Calculated properties

## wurtzite-derived zinc silicon nitride, -1% uniaxial strain along [001]
DFT-PBEsol results
V/N: 10.2 Å^3/atom

## ScTaZnAs (space group Pmmn)
DFT (LDA) results
remark: doubtful: it includes the strain energy of another functional's geometry
formation energy: -0.36 eV/atom

## monoclinic In4GaAs2Sb3 (space group Cm), +0.75% biaxial strain in the (100) plane
PET-OMAD-S (machine-learned potential) results
V/N: 31.0 Å^3/atom

## orthorhombic tetraindium triselenide (space group Pnnm), +2.4% biaxial strain in the (001) plane
PET-OMAD-S (machine-learned potential) results
V/N: 27.8 Å^3/atom

## monoclinic BaEuNi4P4 (space group C2/m), +1.2% biaxial strain in the (100) plane
DFT-PBEsol results
calculated band-gap energy: 0.00 eV

## rhombohedral Zr2Nb2CrC5 (space group R-3m)
DFT-r2SCAN results
remark: doubtful
calculated band-gap energy: 0.00 eV

## WMoO6, sheet, +1.6% biaxial strain in its plane
DFT-PBEsol results
thickness t measured between outermost atomic centres: 6.184 Å

## rhombohedral LiAlPCl (space group R3m), on the lattice of LiAlPBr
DFT-PBEsol results
density of states within about 0.2 eV of the Fermi energy: 0.477 states/eV per atom
average Fermi velocity: 2.084 10⁵ m/s

## GaSBr (space group Pmmn), -2.4% uniaxial strain along [010]
PBE+D3(BJ) results
distance from S to its farthest first-shell neighbor: 2.482 Å
average strain perpendicular to the loading direction: 1.180 %

## trigonal Ti2TaCu3 (space group P3m1), at 5 GPa
DFT-PBE results
density of states within about 0.2 eV of the Fermi energy: 1.026 states/eV per atom

## rhombohedral MoCoAl10 (space group R-3), +2.4% biaxial strain in the (0001) plane, other dimensions held
DFT-PBEsol results
density of states within about 0.4 eV of the Fermi energy: 0.485 states/eV per atom
energy relative to the unstrained structure: 11.73 meV per atom
⟨σ_∥⟩ (tension positive): 5.008 GPa

## Cu3Au-type ScPt3
DFT-r2SCAN results
density of states within about 0.2 eV of the Fermi energy: 0.667 states/eV per atom
VRH shear modulus G: 100.6 GPa
isotropic Young's modulus in the Voigt–Reuss–Hill (VRH) scheme: 261.8 GPa
elastic tensor component C11: 319.3 GPa
elastic tensor component C12: 169.5 GPa
elastic tensor component C44: 122.6 GPa

## Hf3Co2Si3 (space group Cmcm), -1% biaxial strain in the (001) plane
DFT-PBE results
V/N: 15.1 Å^3/atom

## trigonal InGaP2 (space group P3m1), +1.8% shear strain between [1-100] and [11-20]
GFN1-xTB (tight binding) results
lowest zone-center optical phonon frequency (negative if imaginary): 54.02 1/cm

## monoclinic Pt8GeSi7 (space group Pm), on the lattice of Ni8GeSi7
DFT (LDA) results
density of states within about 0.4 eV of the Fermi energy: 0.201 states/eV per atom

## tetragonal Sr2ZrSnO6 (space group I4/m), +1.6% uniaxial strain along [001], other dimensions held
DFT-PBEsol results
remark: without LO-TO splitting
maximum zone-center phonon frequency (no LO-TO splitting): 756 1/cm